According to rev-vdW-DF2, SnCd4SeTe4 (space group R3m, #160) (on the lattice of SnGe4SeTe4) has an average nearest-neighbor distance of 2.994 Å and a ⟨d⟩ from the Cd site to its 6 NNs of 3.016 Å.
At the DFT-PBEsol level, ordered InP0.2Sb0.8 (space group R3m, #160) (remark: doubtful: it includes the strain energy of another functional's geometry) shows a formation energy of -0.06 eV atom⁻¹.